Computed values

Task: estimate the DFT (r2SCAN) result for the (112) surface of Cs4Sb2IBr2Cl9 (I-4m2).
Answer: surface energy per unit area 0.08 J m⁻²